Computed values

| Crystal | Space group | Method | Remark | Result |
|---|---|---|---|---|
| Pt4La | P6/mmm, #191 | r2SCAN meta-GGA | - | net magnetization 0.0 μB per atom |
| Cu3Nb4O11 | R-3c | r2SCAN meta-GGA | the magnetic order is undecided | net magnetization 0.1 μB per atom |
| KPbBiTeO6 | R3 | r2SCAN meta-GGA | - | net magnetization 0.0 μB per atom |
| ZrGeAs | P4/nmm | r2SCAN meta-GGA | - | modulus of rigidity 69 GPa; Young's modulus of elasticity 173 GPa |